Simulation summary

Calculations on holes in CaGe₄O₉ in C2 with r2SCAN + spin-orbit coupling (remark: The holes are so heavy that they may hop rather than move in bands, which the calculation assumes) yield a thermoelectric power at 300 K and a carrier density of 1e+18 cm⁻³ of 818 μV K⁻¹, a thermoelectric power at 300 K and a carrier density of 1e+19 cm⁻³ of 619 μV K⁻¹, a thermoelectric power at 300 K and a carrier density of 1e+20 cm⁻³ of 421 μV K⁻¹ and a thermoelectric power at 300 K and a carrier density of 1e+21 cm⁻³ of 221 μV K⁻¹.
With r2SCAN + spin-orbit coupling, we obtain for holes in ZrCl₄ (zirconium tetrachloride) in P2/c a thermoelectric power at 300 K and a carrier density of 1e+18 cm⁻³ of 704 μV K⁻¹, a thermoelectric power at 300 K and a carrier density of 1e+19 cm⁻³ of 506 μV K⁻¹, a thermoelectric power at 300 K and a carrier density of 1e+20 cm⁻³ of 310 μV K⁻¹ and a thermoelectric power at 300 K and a carrier density of 1e+21 cm⁻³ of 130 μV K⁻¹.
With HSE06 + spin-orbit coupling, we obtain for electrons in ThAgPO in P4/nmm a thermoelectric power at 300 K and a carrier density of 1e+18 cm⁻³ of -297 μV K⁻¹, a thermoelectric power at 300 K and a carrier density of 1e+19 cm⁻³ of -125 μV K⁻¹ and a thermoelectric power at 300 K and a carrier density of 1e+20 cm⁻³ of -36 μV K⁻¹.
Calculations on electrons in Ba₃Sc₂O₅S in P4/mmm with r2SCAN + spin-orbit coupling yield a thermoelectric power at 300 K and a carrier density of 1e+18 cm⁻³ of -442 μV K⁻¹, a thermoelectric power at 300 K and a carrier density of 1e+19 cm⁻³ of -249 μV K⁻¹, a thermoelectric power at 300 K and a carrier density of 1e+20 cm⁻³ of -96 μV K⁻¹ and a thermoelectric power at 300 K and a carrier density of 1e+21 cm⁻³ of -28 μV K⁻¹.
With r2SCAN + spin-orbit coupling, we obtain for electrons in orthorhombic cesium perchlorate a thermoelectric power at 300 K and a carrier density of 1e+18 cm⁻³ of -416 μV K⁻¹, a thermoelectric power at 300 K and a carrier density of 1e+19 cm⁻³ of -225 μV K⁻¹ and a thermoelectric power at 300 K and a carrier density of 1e+20 cm⁻³ of -74 μV K⁻¹.
Calculations on holes in La₄N₂Se₂S in C2/m with HSE06 + spin-orbit coupling yield a thermoelectric power at 300 K and a carrier density of 1e+18 cm⁻³ of 465 μV K⁻¹, a thermoelectric power at 300 K and a carrier density of 1e+19 cm⁻³ of 271 μV K⁻¹, a thermoelectric power at 300 K and a carrier density of 1e+20 cm⁻³ of 108 μV K⁻¹ and a thermoelectric power at 300 K and a carrier density of 1e+21 cm⁻³ of 37 μV K⁻¹.
Calculations on electrons in TlClO₄ (thallium(I) perchlorate) in Pnma with HSE06 + spin-orbit coupling yield a thermoelectric power at 300 K and a carrier density of 1e+18 cm⁻³ of -541 μV K⁻¹, a thermoelectric power at 300 K and a carrier density of 1e+19 cm⁻³ of -345 μV K⁻¹, a thermoelectric power at 300 K and a carrier density of 1e+20 cm⁻³ of -170 μV K⁻¹ and a thermoelectric power at 300 K and a carrier density of 1e+21 cm⁻³ of -63 μV K⁻¹.
With HSE06 + spin-orbit coupling, we obtain for holes in Cu₃PO₄ (copper(I) phosphate) in P3̄m1 a thermoelectric power at 300 K and a carrier density of 1e+18 cm⁻³ of 758 μV K⁻¹, a thermoelectric power at 300 K and a carrier density of 1e+19 cm⁻³ of 560 μV K⁻¹, a thermoelectric power at 300 K and a carrier density of 1e+20 cm⁻³ of 363 μV K⁻¹ and a thermoelectric power at 300 K and a carrier density of 1e+21 cm⁻³ of 179 μV K⁻¹.
Calculations on holes in Ba₂SiSe₄ in P2₁/m with r2SCAN + spin-orbit coupling yield a thermoelectric power at 300 K and a carrier density of 1e+18 cm⁻³ of 544 μV K⁻¹, a thermoelectric power at 300 K and a carrier density of 1e+19 cm⁻³ of 348 μV K⁻¹, a thermoelectric power at 300 K and a carrier density of 1e+20 cm⁻³ of 170 μV K⁻¹ and a thermoelectric power at 300 K and a carrier density of 1e+21 cm⁻³ of 40 μV K⁻¹.
With HSE06 + spin-orbit coupling, we obtain for electrons in Bi₂GeSe₄ in R3m a thermoelectric power at 300 K and a carrier density of 1e+18 cm⁻³ of 46 μV K⁻¹, a thermoelectric power at 300 K and a carrier density of 1e+19 cm⁻³ of -58 μV K⁻¹, a thermoelectric power at 300 K and a carrier density of 1e+20 cm⁻³ of -81 μV K⁻¹ and a thermoelectric power at 300 K and a carrier density of 1e+21 cm⁻³ of -43 μV K⁻¹.
Calculations on electrons in BaSr₂As₂ in P3̄m1 with HSE06 + spin-orbit coupling yield a thermoelectric power at 300 K and a carrier density of 1e+18 cm⁻³ of -543 μV K⁻¹, a thermoelectric power at 300 K and a carrier density of 1e+19 cm⁻³ of -346 μV K⁻¹, a thermoelectric power at 300 K and a carrier density of 1e+20 cm⁻³ of -163 μV K⁻¹ and a thermoelectric power at 300 K and a carrier density of 1e+21 cm⁻³ of -57 μV K⁻¹.
Calculations on holes in RbH2PO4·H2O in P21/c with HSE06 + spin-orbit coupling (remark: The holes are so heavy that they may hop rather than move in bands, which the calculation assumes) yield a thermoelectric power at 300 K and a carrier density of 1e+18 cm⁻³ of 798 μV K⁻¹, a thermoelectric power at 300 K and a carrier density of 1e+19 cm⁻³ of 600 μV K⁻¹, a thermoelectric power at 300 K and a carrier density of 1e+20 cm⁻³ of 402 μV K⁻¹ and a thermoelectric power at 300 K and a carrier density of 1e+21 cm⁻³ of 204 μV K⁻¹.
Calculations on holes in Pt2NiGe in Fmmm with r2SCAN + spin-orbit coupling (remark: The undoped crystal's own electrons and holes change the coefficient by 10 μV/K or more up to 10²¹ per cm³ at 300 K, up to 10²¹ at 600 K and up to 10²¹ at 900 K, and the second set's often at heavier doping and lower temperature too. Those values, of which some even have their sign reversed, hang on the overlap, and on giving electrons and holes the same relaxation time. HSE06 gives these bands no gap) yield a thermoelectric power at 300 K and a carrier density of 1e+18 cm⁻³ of 24 μV K⁻¹, a thermoelectric power at 300 K and a carrier density of 1e+19 cm⁻³ of 25 μV K⁻¹, a thermoelectric power at 300 K and a carrier density of 1e+20 cm⁻³ of 29 μV K⁻¹ and a thermoelectric power at 300 K and a carrier density of 1e+21 cm⁻³ of 51 μV K⁻¹.
Calculations on electrons in alpha-TeO2 in P41212 with r2SCAN + spin-orbit coupling yield a thermoelectric power at 300 K and a carrier density of 1e+18 cm⁻³ of -658 μV K⁻¹, a thermoelectric power at 300 K and a carrier density of 1e+19 cm⁻³ of -460 μV K⁻¹, a thermoelectric power at 300 K and a carrier density of 1e+20 cm⁻³ of -265 μV K⁻¹ and a thermoelectric power at 300 K and a carrier density of 1e+21 cm⁻³ of -96 μV K⁻¹.
With r2SCAN + spin-orbit coupling, we obtain for electrons in Nb₉O₂₁(PO₄) in I4̄ a thermoelectric power at 300 K and a carrier density of 1e+18 cm⁻³ of -659 μV K⁻¹, a thermoelectric power at 300 K and a carrier density of 1e+19 cm⁻³ of -461 μV K⁻¹, a thermoelectric power at 300 K and a carrier density of 1e+20 cm⁻³ of -264 μV K⁻¹ and a thermoelectric power at 300 K and a carrier density of 1e+21 cm⁻³ of -78 μV K⁻¹.
With r2SCAN + spin-orbit coupling, we obtain for electrons in SrLaAuS₃ in Cmcm a thermoelectric power at 300 K and a carrier density of 1e+18 cm⁻³ of -345 μV K⁻¹, a thermoelectric power at 300 K and a carrier density of 1e+19 cm⁻³ of -164 μV K⁻¹, a thermoelectric power at 300 K and a carrier density of 1e+20 cm⁻³ of -75 μV K⁻¹ and a thermoelectric power at 300 K and a carrier density of 1e+21 cm⁻³ of -43 μV K⁻¹.
Calculations on electrons in PbC₁₂N₄H₁₀Cl₂ in P1̄ with HSE06 + spin-orbit coupling yield a thermoelectric power at 300 K and a carrier density of 1e+18 cm⁻³ of -625 μV K⁻¹, a thermoelectric power at 300 K and a carrier density of 1e+19 cm⁻³ of -427 μV K⁻¹, a thermoelectric power at 300 K and a carrier density of 1e+20 cm⁻³ of -232 μV K⁻¹ and a thermoelectric power at 300 K and a carrier density of 1e+21 cm⁻³ of -58 μV K⁻¹.
Calculations on electrons in AgTi2(PO4)3 in R-3c with r2SCAN + spin-orbit coupling (remark: The electrons are so heavy that they may hop rather than move in bands, which the calculation assumes) yield a thermoelectric power at 300 K and a carrier density of 1e+18 cm⁻³ of -756 μV K⁻¹, a thermoelectric power at 300 K and a carrier density of 1e+19 cm⁻³ of -558 μV K⁻¹, a thermoelectric power at 300 K and a carrier density of 1e+20 cm⁻³ of -360 μV K⁻¹ and a thermoelectric power at 300 K and a carrier density of 1e+21 cm⁻³ of -169 μV K⁻¹.
With HSE06 + spin-orbit coupling, we obtain for holes in AgZn₂GaTe₄ in I4̄2m a thermoelectric power at 300 K and a carrier density of 1e+18 cm⁻³ of 447 μV K⁻¹, a thermoelectric power at 300 K and a carrier density of 1e+19 cm⁻³ of 257 μV K⁻¹, a thermoelectric power at 300 K and a carrier density of 1e+20 cm⁻³ of 99 μV K⁻¹ and a thermoelectric power at 300 K and a carrier density of 1e+21 cm⁻³ of 29 μV K⁻¹.
Calculations on holes in hexagonal Sb₂Te with r2SCAN + spin-orbit coupling (remark: The undoped crystal's own electrons and holes change the coefficient by 10 μV/K or more up to 10¹⁹ per cm³ at 300 K, up to 10²⁰ at 600 K and up to 10²⁰ at 900 K, and the second set's often at heavier doping and lower temperature too. Those values, of which some even have their sign reversed, hang on the gap, and on giving electrons and holes the same relaxation time. r2SCAN usually makes a gap too narrow) yield a thermoelectric power at 300 K and a carrier density of 1e+18 cm⁻³ of 53 μV K⁻¹, a thermoelectric power at 300 K and a carrier density of 1e+19 cm⁻³ of 118 μV K⁻¹, a thermoelectric power at 300 K and a carrier density of 1e+20 cm⁻³ of 75 μV K⁻¹ and a thermoelectric power at 300 K and a carrier density of 1e+21 cm⁻³ of 17 μV K⁻¹.
Calculations on electrons in WMo₃S₈ in P6̄m2 with r2SCAN + spin-orbit coupling (remark: The undoped crystal's own electrons and holes change the coefficient by 10 μV/K or more up to 10¹⁸ per cm³ at 900 K, and the second set's often at heavier doping and lower temperature too. Those values hang on the gap, and on giving electrons and holes the same relaxation time. r2SCAN usually makes a gap too narrow) yield a thermoelectric power at 300 K and a carrier density of 1e+18 cm⁻³ of -642 μV K⁻¹, a thermoelectric power at 300 K and a carrier density of 1e+19 cm⁻³ of -444 μV K⁻¹, a thermoelectric power at 300 K and a carrier density of 1e+20 cm⁻³ of -248 μV K⁻¹ and a thermoelectric power at 300 K and a carrier density of 1e+21 cm⁻³ of -78 μV K⁻¹.
Calculations on electrons in Ca11Al14O32 in C2 with HSE06 + spin-orbit coupling yield a thermoelectric power at 300 K and a carrier density of 1e+18 cm⁻³ of -414 μV K⁻¹, a thermoelectric power at 300 K and a carrier density of 1e+19 cm⁻³ of -222 μV K⁻¹ and a thermoelectric power at 300 K and a carrier density of 1e+20 cm⁻³ of -72 μV K⁻¹.
Calculations on electrons in InAsSe3 in Cmc21 with r2SCAN + spin-orbit coupling (remark: The undoped crystal's own electrons and holes change the coefficient by 10 μV/K or more up to 10¹⁸ per cm³ at 900 K, and the second set's often at heavier doping and lower temperature too. Those values hang on the gap, and on giving electrons and holes the same relaxation time. r2SCAN usually makes a gap too narrow. HSE06 gives these bands a gap of 1.12 eV) yield a thermoelectric power at 300 K and a carrier density of 1e+18 cm⁻³ of -344 μV K⁻¹, a thermoelectric power at 300 K and a carrier density of 1e+19 cm⁻³ of -179 μV K⁻¹, a thermoelectric power at 300 K and a carrier density of 1e+20 cm⁻³ of -101 μV K⁻¹ and a thermoelectric power at 300 K and a carrier density of 1e+21 cm⁻³ of -46 μV K⁻¹.
Calculations on electrons in Sr₂In₂O₅ in C2/m with r2SCAN + spin-orbit coupling yield a thermoelectric power at 300 K and a carrier density of 1e+18 cm⁻³ of -336 μV K⁻¹, a thermoelectric power at 300 K and a carrier density of 1e+19 cm⁻³ of -154 μV K⁻¹ and a thermoelectric power at 300 K and a carrier density of 1e+20 cm⁻³ of -43 μV K⁻¹.
Calculations on electrons in MgTa₂O₆ (magnesium tantalate) in P321 with r2SCAN + spin-orbit coupling yield a thermoelectric power at 300 K and a carrier density of 1e+18 cm⁻³ of -664 μV K⁻¹, a thermoelectric power at 300 K and a carrier density of 1e+19 cm⁻³ of -465 μV K⁻¹, a thermoelectric power at 300 K and a carrier density of 1e+20 cm⁻³ of -266 μV K⁻¹ and a thermoelectric power at 300 K and a carrier density of 1e+21 cm⁻³ of -83 μV K⁻¹.
Calculations on electrons in MgCdSn₂As₄ in I4̄ with HSE06 + spin-orbit coupling yield a thermoelectric power at 300 K and a carrier density of 1e+18 cm⁻³ of -158 μV K⁻¹ and a thermoelectric power at 300 K and a carrier density of 1e+19 cm⁻³ of -49 μV K⁻¹.
Calculations on electrons in Ba₂LaSbO₆ in C2/m with r2SCAN + spin-orbit coupling yield a thermoelectric power at 300 K and a carrier density of 1e+18 cm⁻³ of -440 μV K⁻¹, a thermoelectric power at 300 K and a carrier density of 1e+19 cm⁻³ of -248 μV K⁻¹, a thermoelectric power at 300 K and a carrier density of 1e+20 cm⁻³ of -108 μV K⁻¹ and a thermoelectric power at 300 K and a carrier density of 1e+21 cm⁻³ of -51 μV K⁻¹.
With r2SCAN + spin-orbit coupling, we obtain for holes in TlAgV₂O₆ in C2/c (remark: The holes are so heavy that they may hop rather than move in bands, which the calculation assumes) a thermoelectric power at 300 K and a carrier density of 1e+18 cm⁻³ of 802 μV K⁻¹, a thermoelectric power at 300 K and a carrier density of 1e+19 cm⁻³ of 604 μV K⁻¹, a thermoelectric power at 300 K and a carrier density of 1e+20 cm⁻³ of 406 μV K⁻¹ and a thermoelectric power at 300 K and a carrier density of 1e+21 cm⁻³ of 205 μV K⁻¹.
With HSE06 + spin-orbit coupling, we obtain for electrons in Mg4Te3Se in P-4m2 a thermoelectric power at 300 K and a carrier density of 1e+18 cm⁻³ of -302 μV K⁻¹, a thermoelectric power at 300 K and a carrier density of 1e+19 cm⁻³ of -128 μV K⁻¹ and a thermoelectric power at 300 K and a carrier density of 1e+20 cm⁻³ of -35 μV K⁻¹.
With HSE06 + spin-orbit coupling, we obtain for electrons in Ti₃O₅(SeO₃) in P1 a thermoelectric power at 300 K and a carrier density of 1e+18 cm⁻³ of -589 μV K⁻¹, a thermoelectric power at 300 K and a carrier density of 1e+19 cm⁻³ of -392 μV K⁻¹, a thermoelectric power at 300 K and a carrier density of 1e+20 cm⁻³ of -204 μV K⁻¹ and a thermoelectric power at 300 K and a carrier density of 1e+21 cm⁻³ of -77 μV K⁻¹.
Calculations on holes in Zr₃Sn₂S₈ in C2/m with r2SCAN + spin-orbit coupling (remark: The undoped crystal's own electrons and holes change the coefficient by 10 μV/K or more up to 10¹⁸ per cm³ at 600 K and up to 10¹⁹ at 900 K, and the second set's often at heavier doping and lower temperature too. Those values hang on the gap, and on giving electrons and holes the same relaxation time. r2SCAN usually makes a gap too narrow. HSE06 gives these bands a gap of 1.03 eV) yield a thermoelectric power at 300 K and a carrier density of 1e+18 cm⁻³ of 500 μV K⁻¹, a thermoelectric power at 300 K and a carrier density of 1e+19 cm⁻³ of 305 μV K⁻¹, a thermoelectric power at 300 K and a carrier density of 1e+20 cm⁻³ of 128 μV K⁻¹ and a thermoelectric power at 300 K and a carrier density of 1e+21 cm⁻³ of 47 μV K⁻¹.
Calculations on electrons in BaSr(SeO₄)₂ in R3̄ with r2SCAN + spin-orbit coupling yield a thermoelectric power at 300 K and a carrier density of 1e+18 cm⁻³ of -417 μV K⁻¹, a thermoelectric power at 300 K and a carrier density of 1e+19 cm⁻³ of -225 μV K⁻¹ and a thermoelectric power at 300 K and a carrier density of 1e+20 cm⁻³ of -75 μV K⁻¹.